Calculated properties

1. alpha-Ge, Zn_{i} defect: r2SCAN with HSE06 band edges (remark: an unsure finite-size correction; a lower state may be missing; spin-orbit coupling matters here, and is left out; this method missed its lab check) transition level above valence band (+1/0) 0.37 eV, transition level below conduction band (+1/0) 0.39 eV
2. the Σ9 (111)/(-1-15)[1-10] asymmetric tilt grain boundary in rock-salt TiC: DFT (r2SCAN) (remark: not checked against measurements) grain boundary energy 2.198 J/m², excess volume per area 0.18 Å
3. monoclinic HfO2 in No. 14, Ni_{i} defect, charge +3, spin 1/2, about C1 symmetry, nucleus: Hf with 7 O at 2.02 to 2.23 Å and 1 Ni at 2.56 Å, 2.56 Å from the atom with the most spin: PBEsol on HSE06 geometries (remark: hardly checked against measurements for such a metal; the isotropic part lacks core polarization) isotropic ¹⁷⁷Hf hyperfine coupling a -3.63 MHz, axial ¹⁷⁷Hf hyperfine coupling b (A∥ = a + 2b) -0.41 MHz
4. atomic O adsorbed on Si-terminated CoSi2(111) precovered with 16.1 Si per nm², 1.12 nm² cell: rev-vdW-DF2 net Bader charge on the adsorbate -1.63 e, work function change on adsorption -0.03 eV, highest harmonic wavenumber of the adsorbate 732 cm-1
5. wurtzite CoO(0001) with 5.7 bridging OH per nm² (a model of cobalt's native oxide), HfCl4 adsorbed, 1.40 nm² cell: r2SCAN+rVV10 (remark: includes a rearrangement of the surface) shortest distance from the molecule's Hf to the surface's O 1.82 Å, shortest distance from the molecule's Cl to the surface's Co 2.33 Å, shortest distance from the molecule's Cl to the surface's H 2.20 Å, elongation of the molecule's most stretched Hf-Cl bond on adsorption 12 %, net Bader charge of the adsorbed molecule -0.29 e
6. wurtzite AlN in No. 186, H_{i} defect, charge 0, spin 1/2, about C3v symmetry, nucleus: H with 3 Al at 1.97 Å and 3 N at 2.10 to 2.11 Å, part of the defect and with the most spin: PBEsol on HSE06 geometries (remark: this charge is never the stable one) isotropic ¹H hyperfine coupling a 1005 MHz, axial ¹H hyperfine coupling b (A∥ = a + 2b) -0.12 MHz, net spin on the atom (in its Voronoi cell) 0.487 electrons
7. pristine RuAl (110) facet, C atom (bonded to H and 2 C, and to 2 Ru and Al of the surface; one of 3 alike) of intact adsorbed NiCp2, areal coverage of 1.00 per square nanometer: r2SCAN+rVV10 (remark: partly dissociated, with a bond stretched by over 18%) bond length C-H 1.18 Å, shortest bond length C-C 1.47 Å, longest bond length C-C 1.48 Å, shortest bond length C-Ru (to the surface) 2.26 Å, longest bond length C-Ru (to the surface) 2.46 Å, bond length C-Al (to the surface) 2.35 Å
8. the reaction CH3NHC* → CH3NC* + H* on Si-terminated MnP-type RhSi(011) (axes b < a < c): harmonic transition-state theory on RPBE//rev-vdW-DF2 log10 of the forward rate constant in s⁻¹ (200 °C) 3.6, log10 of the forward rate constant in s⁻¹ (300 °C) 5.3, log10 of the forward rate constant in s⁻¹ (400 °C) 6.5, log10 of the backward rate constant in s⁻¹ (300 °C, per site at unit coverages) 4.1
9. initially bare C-type (bixbyite) In2O3(111) after 2-for-1 substitution of Cl for O at 6.8 O sites per square nanometer, A = 1.78 nm² per surface cell: r2SCAN+rVV10 (remark: a rebuilt layer, which a real surface needn't reach) mean Bader charge (added Cl bonded to 3 In) -0.62 e, mean Cl-In bond length (added Cl bonded to 3 In) 2.700 Å
10. (100)-(2×1) Si0.5Ge0.5 with one F on each dimer atom, etch step (*Ge)2(*SiF)GeF + HF(g) → (*Ge)(*SiF)GeF2 + *GeH (HF breaking the Ge-Ge back bond), A = 1.22 nm² per surface cell: RPBE//r2SCAN+rVV10 (remark: r2SCAN+rVV10 missed its lab check on barriers; one random arrangement of the alloy) activation barrier (from the adsorbed state) 1.63 eV, transition-state energy (relative to the separated reactants) 1.51 eV, reverse barrier 1.01 eV
11. F-terminated amorphous SiO2 (4.1 F nm⁻²), O atom (in C4H8O; bonded to C, and to Si of the surface) of reacted butanal (inserted into a surface Si-O bond), areal coverage of 0.69 per square nanometer: PBEsol ΔSCF on r2SCAN+rVV10 geometries (remark: its lab check passed, but had no case like this; one small patch, and a learned potential made the glass; the surface is metastable, as it has a lower form; other products may be lower) core-level O 1s binding energy (from the vacuum level of the adsorbate-free surface, calibrated to one measured line) 538.45 eV, core-level O 1s binding-energy shift (relative to the substrate's own line) -0.33 eV
12. Y+Nb co-substituted HfO2 with the tetragonal P42/nmc structure (cation-site fractions: 6.25% Y, 6.25% Nb), in-plane lattice fixed to the polar phase's (001) plane at 0% biaxial strain, most stable orientation of this phase, one Hf28Y2Nb2O64 special quasirandom structure: r2SCAN+rVV10 (remark: the tetragonal cell is distorted, and is tetragonal only on average) mean Bader charge of Y 2.26 e, mean Bader charge of Hf 2.74 e, mean Bader charge of Nb 2.84 e, mean Bader charge of O -1.36 e
13. hydrogenated amorphous silicon carbonitride (SiCN:H) with 39% H (modelled as Si36N22C28H54), reaction Si-H + HF → Si-F + H2 of one molecule with one Si-H bond, at one 1.5 Å bond picked for a low transition state, with the attacked Si bonded to 1 H, 2 N and 1 C, and the leaving H to 1 Si: r2SCAN+rVV10 (remark: not checked against measurements; the glass is a bond-switching model) energy of the molecule beside the bond before it reacts (relative to the free gas and the empty glass) -0.43 eV
14. gas-phase ion-pair process e + S2F2 → SF⁺ + SF⁻ + e, parent molecule: disulfur difluoride: B2GP-PLYP-D3(BJ)//ωB97X-D3(BJ) (remark: not checked against measurements) thermochemical threshold energy at 0 K 11.10 eV
15. (2×1)-reconstructed Si(100) carrying one H on every dimer atom, etch step (*O)2(*SiH)SiH + HCl(g) → (*O)2SiHCl + *SiH2 (HCl breaking the Si-Si dimer bond; O inserted in two of its back bonds), A = 1.18 nm² per surface cell: HSE06-D3(BJ)//r2SCAN+rVV10 (remark: not checked against measurements) adsorption energy before reaction (negative if bound) -0.16 eV, reaction energy (from the separated reactants to the product) -1.44 eV
16. clean Ru(0001), surface Ru atom (bonded to 9 Ru, and to Br of the adsorbate; level with the adsorbate-free surface's top heavy atom; one of 9 alike) beside reacted SiBr4 (split into BrSi (on Ru) and 3 × Br (on Ru)), areal coverage of 0.99 per square nanometer: r2SCAN ΔSCF on r2SCAN+rVV10 geometries (remark: its lab check passed, but had no case like this; other products may be lower) core-level Ru 3d5/2 binding energy (from the Fermi level, calibrated to one measured line) 279.74 eV, core-level Ru 3d5/2 binding-energy shift (relative to the substrate's own line) -0.26 eV, initial-state part of the Ru 3d5/2 shift (relative to the substrate's own line) -0.21 eV, final-state (screening) part of the Ru 3d5/2 shift (relative to the substrate's own line) -0.05 eV